Simulation summary

compound	symmetry	system	method	E_form of the lowest-energy stoichiometric antisite pair [eV]
yttrium aluminum carbide (YAl3C3)	No. 194	elements: metals	r²SCAN	3.96